Computed values

Te2Se [P1]
functional: PBE+D3
remark: doubtful: it includes the strain energy of another functional's geometry
mixing energy relative to Te and Se in the P3121 structure: -22.51 meV atom⁻¹

TeSe₈ [P1, triclinic]
functional: PBE
remark: doubtful: the cell and its end members may not have kept one structure
mixing energy relative to Te and Se in the P3121 structure: 0.756 meV atom⁻¹

Te₄Se₅ [P1, triclinic]
functional: revPBE
remark: doubtful: it includes the strain energy of another functional's geometry
mixing energy relative to Te and Se in the P3121 structure: -12.27 meV atom⁻¹

TeSe₃ [P3₁21, trigonal]
functional: r2SCAN+D3(BJ)-ATM
remark: doubtful: it relaxed to a cell whose proportions differ from the given one's by over 8%
mixing energy relative to Te and Se in the P3121 structure: 10.99 meV atom⁻¹

TeSe₅ [C2, monoclinic]
functional: PBE
remark: doubtful: the cell and its end members may not have kept one structure
mixing energy relative to Te and Se in the P3121 structure: -2.706 meV atom⁻¹

TeSe [C2, monoclinic]
functional: PBEsol+D3(BJ)
remark: doubtful: it relaxed to a cell whose proportions differ from the given one's by over 8%
mixing energy relative to Te and Se in the P3121 structure: -20.25 meV atom⁻¹

Te₅Se [P1, triclinic]
functional: PBEsol
mixing energy relative to Te and Se in the P3121 structure: -3.060 meV atom⁻¹